TaCo3CuAs4 [R3m, No. 160] was studied in r2SCAN+rVV10, where its ΔE_f equals -0.14 eV/atom. Within r2SCAN+rVV10, Ba4Ag2PbBi2Te6 [R-3m, No. 166] is found to have a V/N of 37.7 Å3/atom. Within r2SCAN meta-GGA, NdZn11 [I4_1/amd, No. 141] is found to have a mass density of 7.71 g/cm^3, a decomposition energy (negative if stable) of -5 meV atom⁻¹ and an electronic density of states at the Fermi level N(E_F) of 0.22 per eV per atom. Within r2SCAN meta-GGA, Fe3Co2Be(102) surface [P4/mmm, No. 123] is found to have a surface energy σ of 2.69 J m⁻². Within r2SCAN+rVV10, GaZrSbSe5 [C2/m, No. 12] (without spin polarization) is found to have a V/N of 26.0 Å3/atom. HfZnSi2 [Pmm2] was studied in r2SCAN meta-GGA, where its magnetic moment per atom equals 0.00 μB per atom. Within r2SCAN meta-GGA, PmUSn3 [P4/mmm, No. 123] is found to have a mass density of 8.34 g/cm^3, a decomposition energy (negative if stable) of 154 meV atom⁻¹ and an electronic density of states at the Fermi level N(E_F) of 0.68 per eV per atom. Within r2SCAN+rVV10, NiHfS3 [P21/m] is found to have a maximum magnetic moment on an individual atom of 1.26 Bohr magnetons, a magnetic polarization J of 0.00 T and an energy by which FM order is favored over the best competing order of -271 meV per magnetic atom. LiAlB4C4 [C2/m, No. 12] was studied in the RPA on formation and cohesion (on r2SCAN's orbitals), where its cohesive energy E_coh from ACFDT-RPA equals 5.74 eV/atom and its ΔE_f^RPA equals -0.20 eV/atom. Within r2SCAN meta-GGA, VGaSi2 [C2] is found to have a ΔE_f of -0.32 eV/atom. MoPO4 [Pnma] was studied in r2SCAN meta-GGA, where its ΔE_f equals -2.14 eV/atom. Within r2SCAN meta-GGA, Ga3Ge2 [C2/c, No. 15] is found to have a ΔE_f of 0.04 eV/atom. Within r2SCAN+rVV10, Ta2VBi [Cm, No. 8] is found to have a magnetic moment per atom of 0.00 μB per atom. Ti2VTeSe4 [P-1, No. 2] was studied in r2SCAN+rVV10, where its maximum magnetic moment on an individual atom equals 2.17 Bohr magnetons, its magnetic polarization J equals 0.00 T, its abs(P(E_F)) equals 0.00 % and its energy by which FM order is favored over the best competing order equals -50 meV per magnetic atom. boron carbide(112) surface [Cmc2_1, No. 36] was studied in r2SCAN meta-GGA (remark: may be polar), where its surface energy σ equals 3.52 J m⁻². Within r2SCAN+U, the (201) surface plane of LiFe2O2(BO3) [Pbam, No. 55] is found to have an ionization potential of 6.14 eV. Within r2SCAN meta-GGA, BiPtIr2O6 [Cmmm, No. 65] is found to have a modulus of rigidity of 79 GPa and a modulus of elasticity in tension of 212 GPa. Ti2NbO5 [Pca2_1, No. 29] was studied in r2SCAN+U, where its ΔE_f equals -3.06 eV/atom. Mg5Sn3Ge2P10 [I-4, No. 82] (light: 450, lifetime: 1, gap: HSE06, bands: semilocal) was studied in HSE06, with r2SCAN's spin-orbit correction, where its computed bandgap of the PV cell absorber equals 2.27 eV. CaSiO2 [P-1, No. 2] was studied in r2SCAN meta-GGA, where its mass density equals 3.05 g/cm^3, its decomposition energy (negative if stable) equals 100 meV atom⁻¹ and its cohesive energy per atom equals 5.92 eV/atom. Within r2SCAN meta-GGA, BaGe2NbN5 [P6_3mc, No. 186] is found to have a mass density of 6.04 g/cm^3, a decomposition energy (negative if stable) of 37 meV atom⁻¹ and a cohesive energy per atom of 5.14 eV/atom. Within r2SCAN meta-GGA, beryllium silicon nitride(10-11) surface [R-3m, No. 166] (remark: perhaps lowered by a distortion) is found to have a surface energy σ of 2.91 J m⁻². Li6Ba3Fe3Al3As8P [Pmmn, No. 59] was studied in r2SCAN meta-GGA, where its bulk elastic modulus equals 54 GPa. Li5Fe2AlO8 [C2, No. 5] was studied in r2SCAN+U, where its mass density equals 3.80 g/cm^3 and its decomposition energy (negative if stable) equals 20 meV atom⁻¹. Within r2SCAN+rVV10, AlMoO3(PO4) [R-3m, No. 166] is found to have a magnetic moment per atom of 0.00 μB per atom. MgBeH4 [Pnma, No. 62] was studied in diffusion Monte Carlo on cohesion (with LDA's fixed nodes, against r2SCAN), where its DMC correction to the cohesive energy equals -0.07 eV/atom. GaZrO4 [I4/mcm, No. 140] was studied in r2SCAN meta-GGA, where its V/N equals 10.7 Å3/atom. Within r2SCAN meta-GGA, the (10-13) surface of FeZnP2 [P63/mmc] is found to have a workfunction of 4.91 eV. Within r2SCAN meta-GGA, orthorhombic silver indium sulfide is found to have a ΔE_f of -0.57 eV/atom. MnGa [I41/amd] was studied in r2SCAN meta-GGA, where its magnetic moment per atom equals 1.55 μB per atom. Within r2SCAN+rVV10, SiTeSe(100) surface [P2_1/m, No. 11] is found to have a surface energy σ of 0.14 J m⁻². Within r2SCAN meta-GGA, SrAl3 [Cmcm, No. 63] is found to have a magnetic moment per atom of 0.00 μB per atom.